Relaxed structures from a DFT study of Cu on Al's site at the Al core of the 30° Shockley partial in AlSb (F-43m)

They can include metastable forms and reference structures, such as a clean host or a free molecule. Learned potentials proposed many of the starting structures, and made any amorphous part.

The defect in the dipole's cell (Al287CuSb288, charge -1, net moment 1 μB), relaxed in r2SCAN:
576
Lattice="23.3494 -21.4254 1.0394 22.1577 21.4254 -0.9375 0 0 17.4789" pbc="T T T"
Sb 13.611 10.274 -0.42
Al 31.295 11.134 -0.327
Al 16.148 11.175 -0.288
Sb 16.167 13.867 -0.286
Sb 18.73 6.689 -0.219
Sb 26.31 6.665 -0.179
Al 21.261 7.566 -0.18
Al 28.826 7.55 -0.235
Sb 21.23 10.239 -0.195
Sb 28.79 10.223 -0.24
Al 23.755 11.123 -0.186
Al 18.718 14.713 -0.168
Al 26.273 14.688 -0.178
Al 18.801 4.017 -0.144
Al 26.387 3.992 -0.119
Sb 23.756 13.798 -0.148
Sb 18.804 17.386 -0.06
Sb 26.301 17.364 -0.094
Al 24.002 0.431 0.036
Al 16.573 0.461 0.045
Al 21.337 18.285 -0.032
Sb 14.119 -0.486 0.135
Al 29.275 -3.122 0.239
Al 14.142 -3.169 0.3
Sb 34.478 -3.888 0.379
Al 11.685 -6.871 0.503
Al 34.457 -6.587 0.494
Sb 11.713 -4.239 0.509
Sb 9.136 -7.635 0.644
Al 6.644 -3.15 0.775
Al 37.053 -3.046 0.857
Sb 6.7 -0.456 0.935
Al 4.25 0.487 1.049
Sb 44.904 -0.459 1.173
Al 42.402 0.452 1.238
Sb 4.61 3.145 1.323
Sb 37.207 -0.393 1.38
Al 7.177 4.017 1.394
Sb 7.24 6.697 1.492
Al 37.579 4.079 1.635
Sb 37.618 6.742 1.668
Al 9.791 7.56 1.695
Al 12.347 11.19 1.747
Sb 12.44 3.079 1.823
Sb 35.072 3.257 1.823
Al 32.586 7.615 1.813
Sb 32.567 10.276 1.837
Al 14.968 4.016 1.947
Sb 14.91 6.693 1.858
Sb 30.094 6.675 1.943
Al 17.445 7.586 1.946
Sb 17.423 10.266 1.911
Sb 10.439 -0.669 1.999
Al 30.161 3.997 2.008
Sb 22.527 6.67 2.013
Al 25.049 7.554 2.006
Sb 25.014 10.227 1.994
Al 19.961 11.136 1.984
Al 27.532 11.111 1.954
Sb 19.975 13.812 2.02
Sb 27.523 13.784 1.988
Al 22.504 14.699 2.046
Sb 32.746 -0.452 2.121
Sb 20.076 3.114 2.063
Sb 27.653 3.103 2.07
Al 22.6 3.998 2.078
Sb 22.565 17.375 2.146
Al 25.086 18.281 2.121
Sb 25.302 -0.461 2.217
Al 20.239 0.446 2.24
Al 27.815 0.43 2.179
Sb 17.73 -0.449 2.29
Al 12.822 0.452 2.252
Sb 20.404 -18.293 2.409
Al 22.921 -17.39 2.366
Sb 22.993 -14.713 2.446
Al 22.99 -6.689 2.446
Sb 22.927 -4.015 2.372
Al 17.876 -3.122 2.402
Al 25.451 -3.132 2.375
Al 17.972 -13.809 2.514
Al 25.52 -13.821 2.453
Sb 17.976 -11.137 2.538
Sb 25.548 -11.144 2.481
Al 28.082 -10.256 2.524
Al 20.492 -10.25 2.486
Sb 20.469 -7.576 2.466
Sb 28.076 -7.579 2.492
Sb 15.376 -4.033 2.5
Sb 30.573 -4.006 2.467
Al 33.11 -3.08 2.506
Al 15.419 -6.709 2.552
Al 30.613 -6.683 2.566
Al 10.401 -3.284 2.622
Al 35.066 0.713 2.625
Sb 33.169 -11.169 2.679
Al 12.935 -10.294 2.681
Sb 12.921 -7.629 2.714
Sb 35.718 -7.54 2.719
Al 7.875 -6.759 2.844
Sb 7.888 -4.093 2.907
Al 38.269 -6.681 2.953
Al 8.164 0.459 3.004
Sb 38.324 -4.004 3.05
Al 40.888 -3.141 3.169
Sb 3.083 -0.461 3.242
Al 0.588 0.457 3.308
Sb 41.155 -0.471 3.407
Al 38.654 0.396 3.521
Sb 8.501 3.086 3.563
Sb 38.803 3.1 3.769
Al 11.078 3.918 3.941
Sb 11.075 6.622 3.911
Al 36.366 7.605 3.874
Al 33.869 4.173 4.018
Sb 33.827 6.814 4.006
Al 13.61 7.564 4.021
Sb 13.611 10.257 3.959
Al 31.31 11.134 4.043
Sb 18.722 6.68 4.146
Al 28.834 7.563 4.132
Sb 28.797 10.236 4.129
Al 16.152 11.146 4.093
Sb 16.172 13.827 4.115
Sb 16.254 3.117 4.173
Sb 31.425 3.102 4.181
Al 18.791 4.006 4.227
Al 26.389 3.994 4.249
Sb 26.319 6.669 4.189
Al 21.255 7.562 4.189
Sb 21.23 10.237 4.17
Al 23.756 11.125 4.182
Sb 23.767 13.802 4.218
Al 18.713 14.702 4.211
Al 26.288 14.695 4.189
Al 31.527 0.403 4.333
Sb 23.875 3.107 4.273
Sb 18.769 17.377 4.321
Sb 26.345 17.376 4.273
Al 21.305 18.279 4.342
Sb 21.536 -0.454 4.414
Sb 29.022 -0.463 4.409
Al 24.042 0.436 4.394
Al 16.407 0.453 4.442
Sb 24.165 -18.289 4.546
Al 21.658 -3.126 4.547
Al 19.145 -17.402 4.611
Al 26.7 -17.384 4.556
Sb 26.781 -14.708 4.642
Al 21.73 -13.824 4.639
Sb 24.259 -7.58 4.639
Sb 19.147 -4.019 4.583
Sb 26.733 -4.023 4.581
Al 29.265 -3.127 4.62
Sb 13.878 -0.468 4.562
Sb 19.213 -14.721 4.682
Al 29.32 -13.819 4.707
Sb 21.75 -11.146 4.668
Sb 29.361 -11.137 4.724
Al 16.718 -10.259 4.735
Al 24.274 -10.256 4.662
Sb 16.696 -7.588 4.722
Al 19.207 -6.692 4.653
Al 26.79 -6.697 4.663
Al 14.098 -3.139 4.674
Sb 14.213 -11.163 4.835
Al 31.903 -10.244 4.84
Sb 31.92 -7.551 4.779
Sb 34.485 -3.902 4.77
Al 11.626 -6.7 4.882
Al 34.458 -6.606 4.876
Sb 11.592 -4.001 4.894
Sb 9.13 -7.622 5.015
Al 6.711 -3.157 5.14
Sb 6.977 -0.473 5.245
Al 35.118 0.71 5.241
Al 37.072 -3.102 5.256
Al 4.445 0.454 5.381
Sb 44.82 -0.463 5.567
Sb 37.432 -0.477 5.736
Al 42.318 0.443 5.651
Sb 4.638 3.127 5.683
Al 7.194 4.006 5.745
Sb 7.248 6.688 5.85
Al 37.606 4.071 5.977
Sb 37.628 6.735 6.038
Sb 35.115 3.228 6.146
Al 9.795 7.556 6.059
Al 12.345 11.184 6.12
Sb 12.399 3.05 6.216
Sb 14.898 6.669 6.235
Al 32.582 7.62 6.22
Sb 32.565 10.28 6.222
Al 14.945 3.986 6.327
Al 30.152 4 6.348
Sb 30.088 6.678 6.313
Al 17.44 7.559 6.318
Sb 17.428 10.234 6.284
Al 27.529 11.107 6.324
Sb 20.08 3.118 6.43
Sb 27.645 3.104 6.44
Al 22.603 3.999 6.446
Sb 22.527 6.672 6.381
Al 25.049 7.553 6.372
Sb 25.011 10.226 6.363
Al 19.962 11.124 6.353
Sb 19.984 13.8 6.387
Sb 27.515 13.778 6.364
Al 22.509 14.696 6.41
Sb 32.96 -0.398 6.479
Sb 22.569 17.373 6.502
Al 25.09 18.285 6.473
Sb 17.759 -0.454 6.591
Sb 25.273 -0.464 6.608
Al 20.259 0.448 6.572
Al 27.778 0.43 6.583
Al 22.904 -17.393 6.741
Sb 22.921 -4.018 6.746
Al 25.442 -3.134 6.745
Sb 20.382 -18.301 6.784
Sb 22.985 -14.715 6.818
Al 25.511 -13.816 6.825
Sb 20.466 -7.577 6.842
Al 22.986 -6.692 6.819
Sb 15.378 -4.039 6.841
Sb 30.593 -3.988 6.835
Al 17.878 -3.127 6.757
Al 12.665 0.431 6.805
Al 17.976 -13.809 6.883
Sb 17.977 -11.137 6.913
Sb 25.546 -11.139 6.851
Al 20.492 -10.251 6.859
Al 28.081 -10.25 6.898
Sb 28.082 -7.571 6.862
Al 15.425 -6.714 6.908
Al 30.621 -6.67 6.94
Al 33.135 -3.051 6.894
Sb 33.168 -11.175 7.05
Al 12.935 -10.3 7.02
Sb 12.924 -7.636 7.01
Sb 35.711 -7.548 7.102
Al 7.868 -6.77 7.224
Al 10.374 -3.28 7.197
Al 38.263 -6.696 7.343
Sb 7.866 -4.109 7.316
Sb 38.297 -4.02 7.474
Sb 3.123 -0.454 7.534
Al 40.858 -3.147 7.561
Al 0.619 0.454 7.627
Al 8.002 0.487 7.56
Sb 10.37 -0.662 7.812
Sb 41.056 -0.468 7.832
Al 38.546 0.451 8
Sb 8.462 3.116 7.954
Sb 38.781 3.131 8.157
Al 36.365 7.599 8.245
Al 11.055 3.933 8.323
Sb 11.065 6.63 8.285
Sb 13.61 10.256 8.331
Al 33.873 4.038 8.369
Sb 33.855 6.714 8.366
Al 13.604 7.565 8.392
Al 31.294 11.133 8.416
Sb 16.275 3.117 8.541
Sb 31.392 3.125 8.541
Sb 18.728 6.688 8.522
Al 28.825 7.55 8.505
Sb 21.228 10.239 8.544
Sb 28.789 10.223 8.5
Al 16.158 11.128 8.459
Sb 16.19 13.797 8.476
Al 31.624 0.461 8.637
Sb 23.869 3.104 8.645
Al 18.8 4.016 8.596
Al 26.385 3.992 8.621
Sb 26.309 6.666 8.561
Al 21.259 7.566 8.559
Al 23.753 11.123 8.552
Sb 23.755 13.798 8.591
Al 18.721 14.697 8.572
Al 26.272 14.687 8.561
Sb 26.3 17.363 8.645
Sb 29.105 -0.454 8.746
Sb 18.787 17.37 8.683
Al 21.321 18.276 8.705
Sb 21.486 -0.453 8.794
Al 24 0.431 8.775
Al 16.572 0.461 8.784
Sb 24.171 -18.294 8.907
Al 26.706 -17.39 8.912
Sb 26.732 -4.017 8.945
Al 21.644 -3.125 8.918
Sb 14.118 -0.487 8.875
Al 19.138 -17.407 8.993
Sb 26.782 -14.713 9.002
Al 21.726 -13.827 9.012
Sb 21.751 -11.149 9.039
Al 24.274 -10.256 9.034
Sb 24.261 -7.58 9.008
Al 19.193 -6.691 9.025
Al 26.79 -6.692 9.031
Sb 19.13 -4.016 8.956
Al 14.141 -3.169 9.04
Al 29.263 -3.123 8.981
Sb 19.209 -14.726 9.056
Al 29.324 -13.833 9.07
Sb 29.359 -11.149 9.091
Al 16.705 -10.261 9.106
Sb 16.678 -7.586 9.095
Sb 14.191 -11.151 9.206
Al 31.898 -10.249 9.21
Sb 31.912 -7.557 9.152
Al 11.684 -6.871 9.243
Sb 11.712 -4.24 9.25
Sb 34.46 -3.906 9.164
Al 34.449 -6.606 9.258
Sb 9.135 -7.636 9.385
Al 6.643 -3.151 9.514
Al 37.044 -3.126 9.709
Sb 6.698 -0.457 9.674
Al 4.248 0.485 9.788
Sb 44.89 -0.466 9.914
Al 42.38 0.428 9.996
Sb 37.219 -0.456 10.148
Sb 4.608 3.142 10.062
Al 7.175 4.016 10.134
Sb 7.238 6.694 10.232
Al 37.581 4.041 10.39
Sb 37.621 6.713 10.412
Al 9.789 7.558 10.436
Al 12.343 11.195 10.489
Sb 12.44 3.078 10.564
Sb 35.074 3.219 10.567
Sb 14.91 6.69 10.602
Al 32.589 7.606 10.555
Sb 32.568 10.27 10.577
Sb 10.438 -0.669 10.738
Al 14.968 4.013 10.688
Al 30.159 3.997 10.747
Sb 30.093 6.675 10.681
Al 17.448 7.578 10.694
Al 25.047 7.555 10.746
Sb 25.012 10.228 10.734
Sb 17.428 10.253 10.667
Al 19.962 11.135 10.727
Al 27.53 11.112 10.693
Sb 27.521 13.784 10.728
Sb 20.075 3.116 10.804
Sb 27.652 3.102 10.808
Al 22.599 3.998 10.818
Sb 22.525 6.671 10.753
Sb 19.976 13.81 10.766
Al 22.503 14.698 10.786
Sb 32.757 -0.472 10.875
Al 27.814 0.428 10.917
Sb 22.562 17.373 10.881
Al 25.082 18.28 10.857
Sb 25.3 -0.462 10.954
Sb 17.73 -0.449 11.03
Al 20.238 0.447 10.98
Al 12.821 0.452 10.992
Al 22.909 -17.4 11.108
Sb 22.924 -4.018 11.11
Al 17.876 -3.123 11.142
Al 25.447 -3.133 11.113
Sb 20.391 -18.313 11.153
Sb 22.986 -14.722 11.186
Al 25.513 -13.828 11.193
Sb 25.542 -11.151 11.22
Al 20.489 -10.255 11.226
Sb 20.467 -7.58 11.205
Sb 28.066 -7.585 11.231
Al 22.987 -6.692 11.185
Sb 15.376 -4.033 11.24
Sb 30.547 -4.012 11.199
Al 17.967 -13.819 11.256
Sb 17.973 -11.145 11.278
Al 28.075 -10.261 11.265
Al 15.419 -6.709 11.292
Al 30.599 -6.685 11.311
Al 33.087 -3.111 11.31
Sb 33.166 -11.173 11.421
Al 12.934 -10.295 11.42
Al 10.4 -3.284 11.361
Al 35.088 0.676 11.398
Sb 12.92 -7.63 11.453
Sb 35.721 -7.542 11.471
Al 7.873 -6.758 11.583
Sb 7.887 -4.093 11.647
Al 38.281 -6.675 11.674
Al 8.163 0.46 11.743
Sb 38.274 -4.041 11.911
Al 40.827 -3.193 11.912
Sb 3.081 -0.462 11.98
Al 0.584 0.452 12.046
Sb 41.146 -0.514 12.161
Al 38.632 0.304 12.332
Sb 8.502 3.087 12.302
Sb 38.792 3.039 12.528
Al 36.366 7.599 12.609
Al 11.078 3.921 12.681
Sb 11.076 6.624 12.651
Sb 33.831 6.796 12.745
Sb 13.612 10.264 12.699
Al 33.872 4.15 12.76
Al 13.61 7.571 12.762
Al 31.309 11.134 12.78
Al 16.15 11.16 12.84
Sb 16.255 3.117 12.915
Sb 31.42 3.101 12.919
Sb 18.723 6.681 12.894
Sb 26.318 6.668 12.928
Al 21.255 7.563 12.931
Al 28.833 7.563 12.871
Sb 21.23 10.238 12.914
Sb 28.796 10.236 12.867
Al 23.755 11.126 12.923
Sb 16.169 13.839 12.853
Al 26.287 14.696 12.929
Sb 23.875 3.106 13.012
Al 18.791 4.006 12.971
Al 26.388 3.993 12.987
Sb 23.766 13.803 12.96
Al 18.709 14.709 12.955
Sb 26.343 17.376 13.011
Sb 29.017 -0.468 13.145
Al 24.041 0.435 13.132
Al 31.52 0.404 13.066
Sb 18.772 17.382 13.059
Al 21.302 18.276 13.078
Sb 21.535 -0.455 13.153
Al 16.407 0.453 13.182
Sb 24.164 -18.293 13.284
Al 26.698 -17.386 13.295
Sb 19.148 -4.021 13.323
Sb 26.723 -4.027 13.321
Al 21.659 -3.127 13.288
Sb 13.878 -0.468 13.302
Al 19.125 -17.426 13.355
Sb 19.205 -14.739 13.423
Sb 26.779 -14.71 13.381
Al 21.721 -13.834 13.379
Al 29.319 -13.819 13.446
Sb 21.744 -11.154 13.408
Al 24.269 -10.261 13.402
Sb 24.253 -7.585 13.379
Al 19.206 -6.694 13.392
Al 26.784 -6.7 13.403
Al 14.098 -3.139 13.414
Al 29.254 -3.133 13.358
Sb 29.36 -11.138 13.462
Al 16.717 -10.261 13.473
Sb 16.695 -7.59 13.461
Sb 31.923 -7.546 13.511
Sb 34.565 -3.842 13.469
Sb 14.212 -11.168 13.572
Al 31.9 -10.235 13.577
Al 11.625 -6.699 13.62
Al 34.442 -6.524 13.589
Sb 11.591 -4 13.633
Sb 9.13 -7.622 13.753
Al 6.709 -3.156 13.878
Cu 37.049 -3.121 13.973
Sb 6.978 -0.472 13.984
Al 35.138 0.669 14.036
Al 4.447 0.456 14.118
Sb 44.824 -0.465 14.309
Al 42.32 0.435 14.388
Sb 4.641 3.129 14.421
Sb 37.393 -0.609 14.546
Al 7.196 4.011 14.483
Sb 7.253 6.694 14.588
Al 37.599 4.068 14.711
Sb 37.625 6.733 14.774
Al 9.799 7.568 14.796
Al 12.349 11.223 14.85
Sb 35.113 3.21 14.897
Sb 12.4 3.053 14.956
Sb 14.898 6.673 14.975
Al 32.582 7.619 14.952
Sb 17.425 10.249 15.031
Sb 32.565 10.28 14.957
Al 14.945 3.99 15.067
Al 30.149 4.002 15.086
Sb 22.529 6.671 15.121
Sb 30.087 6.679 15.051
Al 17.438 7.57 15.063
Al 25.051 7.553 15.112
Sb 25.012 10.226 15.103
Al 19.961 11.13 15.096
Al 27.53 11.107 15.064
Sb 19.982 13.805 15.13
Sb 27.516 13.778 15.103
Sb 32.937 -0.407 15.209
Sb 20.082 3.116 15.171
Sb 27.644 3.103 15.179
Al 22.605 3.998 15.186
Al 22.508 14.699 15.153
Sb 22.571 17.375 15.24
Al 25.091 18.286 15.212
Sb 17.76 -0.455 15.331
Sb 25.271 -0.465 15.347
Al 20.261 0.447 15.313
Al 27.774 0.428 15.318
Sb 20.386 -18.306 15.521
Al 22.904 -17.393 15.478
Sb 22.922 -4.019 15.488
Al 17.878 -3.127 15.496
Al 25.444 -3.135 15.488
Al 12.665 0.433 15.545
Sb 22.985 -14.716 15.557
Al 17.974 -13.811 15.62
Al 25.511 -13.815 15.564
Sb 25.546 -11.139 15.59
Al 20.491 -10.252 15.598
Al 28.081 -10.249 15.635
Sb 20.465 -7.578 15.581
Sb 28.082 -7.571 15.601
Al 15.425 -6.714 15.646
Al 22.986 -6.693 15.559
Sb 15.379 -4.039 15.58
Sb 30.591 -3.985 15.57
Al 33.145 -3.069 15.552
Sb 17.976 -11.138 15.651
Sb 12.924 -7.635 15.747
Al 30.62 -6.665 15.668
Sb 33.176 -11.16 15.784
Al 12.934 -10.298 15.755
Sb 35.714 -7.504 15.808
Al 10.374 -3.279 15.936
Al 7.868 -6.769 15.962
Al 38.249 -6.584 16.035
Sb 7.865 -4.107 16.054
Sb 38.309 -3.877 16.104
Al 40.87 -3.12 16.3
Sb 3.129 -0.453 16.273
Al 8.003 0.489 16.299
Al 0.628 0.458 16.361
Sb 10.371 -0.661 16.551
Sb 41.056 -0.44 16.576
Al 38.537 0.494 16.686
Sb 8.464 3.119 16.693
Sb 38.788 3.163 16.895
Sb 11.068 6.638 17.022
Al 36.362 7.61 16.976
Al 11.056 3.938 17.061
Al 33.868 4.053 17.099
Sb 33.852 6.726 17.103
Al 13.606 7.578 17.128
Sb 16.276 3.118 17.28
Sb 31.39 3.129 17.279
Al 31.61 0.463 17.356
Sb 23.871 3.103 17.385
Sb 21.488 -0.454 17.534
Sb 29.098 -0.454 17.484
Sb 24.176 -18.29 17.643
Al 19.148 -17.394 17.726
Al 26.711 -17.386 17.65
Sb 26.787 -14.709 17.74
Sb 24.265 -7.577 17.748
Sb 19.131 -4.015 17.695
Sb 26.741 -4.015 17.689
Al 21.645 -3.125 17.659
Sb 19.214 -14.715 17.793
Al 21.73 -13.821 17.751
Al 29.328 -13.828 17.808
Sb 21.754 -11.144 17.778
Sb 29.364 -11.143 17.829
Al 16.706 -10.259 17.844
Al 24.278 -10.253 17.773
Sb 16.679 -7.584 17.834
Al 19.193 -6.69 17.764
Al 26.795 -6.69 17.77
Sb 14.19 -11.143 17.942
Al 31.904 -10.24 17.944
Sb 31.921 -7.547 17.883
